Q: What does r2SCAN+rVV10 give for Ce$_{2}$KS$_{4}$ in #62?
A: The mean Bader charge on potassium atoms is 0.82 e, the mean Bader charge on cerium atoms is 1.97 e and the mean Bader charge on sulfur atoms is -1.19 e.

Task: estimate the DFT-r2SCAN result for Sc5Cu4Ga in P4/mmm.
Answer: mean Bader charge on scandium atoms 1.48 e, mean Bader charge on copper atoms -1.49 e and mean Bader charge on gallium atoms -1.43 e

Task: estimate the DFT-r2SCAN result for Ni$_{4}$Mg$_{3}$P$_{4}$ in #71.
Answer: mean Bader charge on magnesium atoms 1.67 e, mean Bader charge on nickel atoms -0.11 e and mean Bader charge on phosphorus atoms -1.15 e

Task: estimate the DFT-r2SCAN result for TiWNi14 in P4/mmm.
Answer: mean Bader charge on titanium atoms 1.47 e, mean Bader charge on tungsten atoms 0.82 e and mean Bader charge on nickel atoms -0.16 e

Task: estimate the DFT-r2SCAN result for AuPtPdV in #99.
Answer: mean Bader charge on vanadium atoms 1.20 e, mean Bader charge on palladium atoms -0.46 e, mean Bader charge on platinum atoms -0.63 e and mean Bader charge on gold atoms -0.11 e

Q: What does r2SCAN+rVV10 give for Hg$_{2}$TlCl$_{4}$ in #1?
A: The mean Bader charge on thallium atoms is 0.76 e, the mean Bader charge on mercury atoms is 0.72 e and the mean Bader charge on chlorine atoms is -0.55 e.

Task: estimate the DFT-r2SCAN result for Ga$_{4}$Zn$_{3}$Sc$_{2}$ in #64.
Answer: mean Bader charge on scandium atoms 1.46 e, mean Bader charge on zinc atoms -0.27 e and mean Bader charge on gallium atoms -0.53 e

Q: What does DFT-r2SCAN give for Ba6Zn6HfS14 in I4/mcm?
A: The mean Bader charge on barium atoms is 1.53 e, the mean Bader charge on zinc atoms is 0.93 e, the mean Bader charge on hafnium atoms is 2.25 e and the mean Bader charge on sulfur atoms is -1.21 e.

Q: What does r2SCAN+rVV10 give for Nb$_{2}$PS$_{10}$ in #18?
A: The mean Bader charge on niobium atoms is 1.71 e, the mean Bader charge on phosphorus atoms is 1.58 e and the mean Bader charge on sulfur atoms is -0.50 e.

Task: estimate the DFT-r2SCAN result for GaInRh$_{2}$ in #123.
Answer: mean Bader charge on rhodium atoms -0.67 e, mean Bader charge on indium atoms 0.77 e and mean Bader charge on gallium atoms 0.57 e

Q: What does DFT-r2SCAN give for Zn$_{2}$CuCa in #160?
A: The mean Bader charge on calcium atoms is 1.40 e, the mean Bader charge on copper atoms is -0.65 e and the mean Bader charge on zinc atoms is -0.38 e.

Q: What does r2SCAN+rVV10 give for SnY$_{4}$SbTe$_{2}$ in #10?
A: The mean Bader charge on yttrium atoms is 1.70 e, the mean Bader charge on tin atoms is -2.01 e, the mean Bader charge on antimony atoms is -1.84 e and the mean Bader charge on tellurium atoms is -1.47 e.